{"formula": "shorted metal-ferroelectric-metal structure of Pca2_1 Hf₀.₅Zr₀.₅O₂(001) with Ti-terminated TiN(111) as top and bottom electrodes", "case": "8 cation planes thick, ordered alloy, rock-salt TiN strained to fit the film, abrupt single-domain model, polarization counted from cubic fluorite, with 1 O removed for each outermost cation at its top interface", "xc": "LDA on r2SCAN+rVV10 geometries", "remark": "not checked against measurements; a band edge is near the Fermi level in r2SCAN+rVV10, so carriers may spill into the film; electrons in the film probably pin an interface's barrier; such voltages were far off in lab checks, mostly with the wrong sign", "(φ_n^top − φ_n^bottom)/e at zero displacement field [V]": 0.03}
{"formula": "α-quartz SiO2(10-10) with 7.6 vicinal silanols per nm², after adsorbing 3.1 HF per nm²", "case": "in-plane supercell area: 1.31 nm2", "xc": "RPBE//r2SCAN+rVV10", "shift of the vacuum level from the unmodified surface, relative to the potential deep in the slab [eV]": -0.31}
{"formula": "Ge(100)-p(2×2) (clean, buckled dimers)", "case": "C atom (in C4H12NSi; bonded to 3 H and C; one of 2 alike) of the adsorbed product of the step SiH2(NEt2)2 → SiH2(NEt2)* + NEt2*, at a coverage of 0.78/nm²", "xc": "r2SCAN ΔSCF on r2SCAN+rVV10 geometries", "remark": "its lab check passed, but had no case like this; the product may have lower forms", "C 1s core ionization energy (relative to the vacuum level of the surface with no adsorbate, calibrated using one experimental peak) [eV]": 289.14}
{"formula": "TaC", "sg": "Fm-3m", "case": "randomly placed Cu atoms on Ta sites, 2.9 per 100 lattice sites, or 6% of the Ta sites, atoms at rest, averaged over directions", "xc": "r2SCAN + Kubo-Greenwood on PBEsol geometries", "residual (zero-temperature) resistivity [micro-ohm cm]": 33.0, "ρ_res/c (c = defect concentration) [μΩ cm per % of sites]": 11}
{"formula": "a regular O atom near the interface of SiO2 on the polar faces of 4H-SiC", "case": "0.9 Å into the amorphous SiO2 from interface 1, the Si face, (0001), of 4H-SiC against SiO2, total charge +1, reaction: H in a bond of the channel → H on the interface's O", "xc": "r2SCAN meta-GGA", "remark": "one path at one site in one model; the reactants have a lower arrangement; only H's modes are counted; not checked against measurements", "ZPE(TS) − ZPE(initial state), H isotope [eV]": -0.111, "ΔE_ZPE‡ (forward, D) [eV]": -0.079, "ΔZPE‡_rev (H) [eV]": -0.157, "zero-point correction to the reverse barrier with deuterium [eV]": -0.111, "change in reaction energy due to zero-point energy, for hydrogen [eV]": 0.046, "zero-point energy correction to the reaction energy, with deuterium [eV]": 0.033}
{"formula": "amorphous In-Ga-Zn oxide (In:Ga:Zn = 3:1:1)", "case": "In atom (bonded to 6 O; 3.54 Å from the defect) (the lower in coupling of 2 such) at an O vacancy with one H 2.1 Å away (charge -1; as H on metal; the missing O was bonded to 1 In and 3 Zn; the metals nearest to the vacant site are Zn at 1.6 Å, Zn at 1.9 Å, In at 2.0 Å, Zn at 2.7 Å and Zn at 3.3 Å)", "xc": "LAK on r2SCAN geometries", "remark": "such values missed their lab check, which had only other elements; a learned potential made the glass; it may ionize in a larger cell; metals trap two of the electrons, and in HSE06 such forms are almost never as stable as charge +1", "C_Q(¹¹⁵In) [MHz]": 153}
{"formula": "the aqueous oxidation of the Ge-Sn bond of GeF3-SnH3 (a cluster model of GeSn) by H2O2", "case": "3 further explicit waters, etchant at 1 mol/L, an alternative to the lowest path found, multistep oxidation", "xc": "r2SCAN-D4/SMD//B3LYP-D4", "remark": "this method missed its lab check; rough, as a constrained structure stands in for a saddle", "activation free energy at 25 °C (largest rise from the reactants or any earlier minimum) [kJ/mol]": 43.4}
{"formula": "amorphous In-Ga-Zn-O (In:Ga:Zn = 2:1:1)", "case": "O atom (bonded to 3 In and 1 Zn; to 4 In without the defect; 2.43 Å from the defect) at an O vacancy holding two H (charge 0; as two H on metals; the missing O was bonded to 3 In; nearest metals In at 1.9 Å, In at 2.1 Å, In at 2.3 Å, In at 3.1 Å and Ga at 3.4 Å)", "xc": "r2SCAN meta-GGA", "remark": "such values missed their lab check; a learned potential made the glass", "¹⁷O C_Q [MHz]": 4.70, "EFG asymmetry parameter η": 0.61}
{"formula": "hexagonal La2O3", "sg": "P-3m1", "case": "Ge on La's site next to Si on La's site, charge 0, atom: Si with 4 O at 1.64 to 1.67 Å, part of the defect", "xc": "r2SCAN meta-GGA", "ground-state q_Bader(Si) [e]": 3.18}
{"formula": "In-Zn-O in the amorphous phase (In:Zn at. ratio 5:1)", "case": "interstitial H (charge 0; as H on metal; nearest metals Zn at 1.8 Å, In at 2.2 Å, In at 2.8 Å, In at 3.0 Å and Zn at 3.1 Å)", "xc": "LAK on r2SCAN geometries", "remark": "not checked against measurements; a learned potential made the glass; the structure isn't a minimum in HSE06; this form is never the stable one in HSE06", "rms EPR linewidth ΔB_rms (whole pattern, In, Ga and H hyperfine structure) [mT]": 25.6, "standard deviation σ of the entire In, Ga and H hyperfine pattern in ESR after removing the nucleus with the largest contribution [mT]": 13.9, "fractional spin participation ratio in a supercell of approximately 170 atoms": 0.032}
{"formula": "hafnium orthosilicate", "sg": "I4₁/amd", "case": "vacancy–silicon complex (V_O–Si_Hf), charge +1, spin 1/2, about Cs symmetry, nucleus: O with 2 Si at 1.65 to 1.98 Å and 1 Hf at 2.25 Å, 3.98 Å from the atom with the most spin", "xc": "PBEsol on HSE06 geometries", "remark": "this charge is never the stable one", "isotropic ¹⁷O HFCC [MHz]": -6.52, "¹⁷O anisotropic HFCC A_aniso (A∥ = A_iso + 2A_aniso) [MHz]": -1.03, "nuclear quadrupole coupling constant of ¹⁷O [MHz]": 4.83, "spin-up minus spin-down electron count in the atom's Voronoi cell [electrons]": 0.024}
{"formula": "amorphous In-Ga-Zn-O (In:Ga:Zn = 5:1:3)", "case": "O atom (bonded to 2 In and 1 Ga; 3.95 Å from the defect) at an O vacancy with one H 2.5 Å away (charge -1; as H on metal; the missing O was bonded to 3 In and 1 Zn; the metals nearest to the vacant site are In at 1.6 Å, In at 1.8 Å, Zn at 2.7 Å, In at 2.7 Å and In at 3.3 Å)", "xc": "r2SCAN meta-GGA", "remark": "such values missed their lab check; a learned potential made the glass; metals trap two of the electrons, and in HSE06 such forms are almost never as stable as charge +1", "¹⁷O C_Q [MHz]": 5.77, "EFG asymmetry parameter η": 0.51}